Calculated properties

With PET-MAD (a learned potential, unrelaxed), we obtain for substitutional P on the Ge site coordinated by 5 Ti and 2 Ge (site 3) in an amorphous Ti0.50(Si,Ge)0.50 contact layer on Si0.5Ge0.5 (sample 3) a segregation energy from the bulk of -1.08 eV. With r²SCAN (CP2K, on a learned potential's structure), we obtain for a (21-30) grain boundary in Ru, second form a specific resistance of 1.036 fΩ m². With PET-OMATPES (a learned potential), we obtain for Co Σ11(113) GB + P_Co at the loose site a segregation energy per defect of -0.45 eV, a boundary energy of -0.12 J/m² and an excess volume of 0.969 Å. With r²SCAN (CP2K, on a learned potential's structure, mesh ang: 28, transmission mesh ang: 130), we obtain for a Σ11(113) grain boundary in Rh with N in hole 1 a specific resistance of 0.531 fΩ m². Calculations on atomic oxygen on a Re monolayer on Tc/Re(0001) with BEEF-vdW (VASP, free layers: 3, k points: 12, layers: 6, spin orbit: False) yield a O adsorption energy at 1/4 ML of -3.49 eV and a upright O vibration at 1/4 ML of 524 cm⁻¹. With LDA (VASP, on a learned potential's structure, mesh ang: 32), we obtain for the Ir Σ5(210) GB with interstitial P (site 1) and interstitial B (site 2) in a 2× supercell a segregation energy per defect of -1.79 eV. With HSE06 (our DFT code, on a learned potential's structure, coarse mesh), we obtain for a Σ5(210) grain boundary in Cu, second form, with C in hole 2 and O for its roomy atom a segregation energy per defect of -0.9 eV and a boundary energy of -0.0400 J/m². Calculations on a Σ11(113) grain boundary in Cu with its tight atom taken out, in a 2-fold cell with r2SCAN yield a segregation energy per defect of -0.0341 eV, a boundary energy of 1.219 J/m², an excess volume of 0.579 Å and a specific resistance of 0.216 fΩ m². With r²SCAN (CP2K, on a learned potential's structure), we obtain for the Ru (11-23) GB co-doped with S (interstitial positions 1 and 2) and C (small-volume substitutional position) and containing a vacancy at the large-volume site a specific resistance of 0.991 fΩ m². With r²SCAN (VASP, unrelaxed, k points: 4), we obtain for an amorphous Ti0.50Si0.50 contact on Si (sample 23) with P at void site 2 of the film, next to 3 Ti and 5 Si atoms a segregation energy from the bulk of 2.35 eV and a shift of the electron barrier of 0.014 eV. With BEEF-vdW (VASP, free layers: 2, k points: 12, layers: 4), we obtain for O2 on the Mo(110) surface with 3/4 monolayer of preadsorbed oxygen a O2 dissociation barrier of 0.00 eV, a O2 dissociative adsorption energy of -6.09 eV and a work function before O2 arrives of 6.33 eV. With r2SCAN, we obtain for the O-decorated Σ3(112) boundary in Cu (interstitial position 3, 2× supercell) a segregation energy per defect of -0.87 eV, a boundary energy of 0.23 J/m², an excess volume of 0.453 Å and a specific resistance of 0.625 fΩ m².